First-principles data

formula & symmetry & functional & net magnetic moment μ [Bohr magnetons per atom] \\
\hline
tetragonal RbK2MnS4 & I-42m & r2SCAN+rVV10 & 0.0 \\
monoclinic SrMoF5 & C2/c & r2SCAN+U & 0.0 \\